At the PW91 level, zinc-blende InP (F-43m, No. 216) ((111) in-plane biaxial strain of -1%) shows a harmonic mean of the directional hole effective masses of 0.104 mₑ, a strain energy of 2.216 meV/atom and a half-trace of the in-plane stress tensor (compression negative) of -1.352 GPa. When unstrained InP (F-43m) is measured, the hole mass is 0.56 m_e (300 K). According to DFT-PBE, spinel MgRh2O4 (Fd-3m, No. 227) has a harmonic mean of the directional hole effective masses of 2.801 mₑ. According to DFT-PBEsol, K2Te (Fm-3m) (remark: doubtful) has a harmonic mean of the directional hole effective masses of 7.359 mₑ. According to AM05, GaBNP (P3m1) (+2.4% biaxial strain in the (0001) plane) has a harmonic mean of the directional hole effective masses of 0.386 mₑ, a strain energy of 16.34 meV/atom and a half-trace of the in-plane stress tensor (compression negative) of 9.020 GPa. At the DFT (LDA) level, MgZnSe2 (R3m) shows a harmonic mean of the directional hole effective masses of 0.300 mₑ. At the DFT-PBEsol level, CaMoO4 (I41/a, No. 88) (constrained to the SrMoO4 lattice) shows a harmonic mean of the directional hole effective masses of 2.450 mₑ. According to GFN1-xTB (tight binding), γ-CuI (F-43m) has a harmonic mean of the directional hole effective masses of 0.826 mₑ. As measured, it has a hole mass of 1.4 m_e (from emission band temperature shift, exciton-electron collision emission). According to DFT-PBEsol, cuprite (Cu2O) ((001) in-plane biaxial strain of +1%) has a harmonic mean of the directional hole effective masses of 0.379 mₑ, a strain energy of 0.312 meV/atom and a half-trace of the in-plane stress tensor (compression negative) of 0.424 GPa. When unstrained Cu2O (Pn-3m) is measured, the hole mass is 0.56 m_e. At the DFT-PBEsol level, cubic CdF2 shows a harmonic mean of the directional hole effective masses of 2.797 mₑ. At the WC level, ordered CdS0.5Se0.5 (P-4m2, No. 115) ((001) in-plane biaxial strain of -0.8%) shows a harmonic mean of the directional hole effective masses of 0.175 mₑ. At the DFT-PBEsol level, Li2Se (Fm-3m) (on the lattice of Li2S) shows a harmonic mean of the directional hole effective masses of 0.511 mₑ. At the DFT-PBEsol level, MgO (Fm-3m) shows a harmonic mean of the directional hole effective masses of 0.843 mₑ, an arithmetic mean of the Voigt and Reuss shear moduli of 124.9 GPa, a Hill-averaged Young's modulus of 296.4 GPa, a single-crystal elastic constant C11 of 292.0 GPa and a single-crystal elastic constant C12 of 90.36 GPa. In experiments on it, the shear modulus is 132 GPa (ceramic, 298 K, extrapolated to zero porosity), the Young's modulus is 332 GPa (polycrystal), the C11 is 286 GPa (single crystal, 293 K, ultrasonic) and the C12 is 96 GPa. At the DFT-r2SCAN level, akimotoite (MgSiO3) (remark: doubtful) shows a harmonic mean of the directional hole effective masses of 2.482 mₑ. According to PBE+D3(BJ), ZnGeN2 (R-3m, No. 166) has a harmonic mean of the directional hole effective masses of 0.618 mₑ. According to DFT (LDA), ordered Sc0.5Al0.5N (R-3m, No. 166) ((0001) in-plane biaxial strain of +0.8%) has a harmonic mean of the directional hole effective masses of 0.485 mₑ, a strain energy of 2.205 meV/atom and a half-trace of the in-plane stress tensor (compression negative) of 4.589 GPa. According to DFT-PBEsol, ordered SrTe0.25S0.75 (Pm-3m, No. 221) has a harmonic mean of the directional hole effective masses of 0.402 mₑ, an arithmetic mean of the Voigt and Reuss shear moduli of 29.95 GPa, a Hill-averaged Young's modulus of 74.01 GPa, a frequency of the highest optical mode at Γ in the computed cell of 194.6 1/cm, a ΔH_mix relative to SrS (Fm-3m) and SrTe (Fm-3m) of 84.31 meV/atom and a Voigt-Reuss-Hill Poisson ratio ν_VRH of 0.235.